DFT results

r²SCAN+U run on MnFeO3 (R3, rhombohedral) finished: formation enthalpy = -1.80 eV atom⁻¹